Computed values

Rb2P5N (#69) by DFT-r2SCAN => highest Γ-point phonon frequency of the simulation cell 1303 1/cm
RbFeS2 (C2/c), on the lattice of RbFeSe2 by DFT-PBEsol => highest Γ-point phonon frequency of the simulation cell 375.2 1/cm, maximum site-projected spin moment 2.760 μ_B
PbSn3SeS3 (#38) by SOGGA11 => highest Γ-point phonon frequency of the simulation cell 225.6 1/cm
alpha-NaAlO2 (R-3m) by DFT-PBEsol => highest Γ-point phonon frequency of the simulation cell 664.0 1/cm
NaLiCdSnTe4 (#82) by DFT-HSE06 => highest Γ-point phonon frequency of the simulation cell 288.6 1/cm
ordered In0.5Al0.5P0.75As0.25 (#35) by DFT-PBEsol => highest Γ-point phonon frequency of the simulation cell 405.7 1/cm
Y3GeTeSe (#5) by SevenNet-l3i5 (machine-learned potential) => highest Γ-point phonon frequency of the simulation cell 201.4 1/cm, formation energy referenced to the Immm phases of Y3GeTe2 and Y3GeSe2 12.28 meV per atom
Ba3SrBi2O (#71) by DFT-HSE06 => highest Γ-point phonon frequency of the simulation cell 240.6 1/cm
ordered Zr0.25Ti0.75AgIn (#215) by DFT-r2SCAN => highest Γ-point phonon frequency of the simulation cell 213.8 1/cm, formation energy referenced to the F-43m phases of ZrAgIn and TiAgIn 8.024 meV per atom
chalcopyrite zinc germanium arsenide by DFT-PBEsol => highest Γ-point phonon frequency of the simulation cell 268.4 1/cm
cubic BTO by AM05 => highest Γ-point phonon frequency of the simulation cell 743.3 1/cm
La2CuLiSi2 (#38) by SevenNet-l3i5 (machine-learned potential) => highest Γ-point phonon frequency of the simulation cell 474.6 1/cm
AgCuIn2Se3S (P1) by DFT-r2SCAN => highest Γ-point phonon frequency of the simulation cell 297.0 1/cm, formation energy referenced to the I-4 phases of AgCuIn2Se4 and AgCuIn2S4 1.429 meV per atom
MgBeC4 (#65) by r2SCAN+rVV10 => highest Γ-point phonon frequency of the simulation cell 2017 1/cm
InGaO3 (#36) by HSE06+D3(BJ) => highest Γ-point phonon frequency of the simulation cell 742.5 1/cm
KAcSnPbSe4 (#119) by PET-MAD-S 1.6 (machine-learned potential) => highest Γ-point phonon frequency of the simulation cell 199.5 1/cm